{"formula": "MgPtZn", "sg": "Pm, no. 6", "xc": "PBEsol", "mean distance from the Pt site to its first shell of neighbours [Å]": 2.773}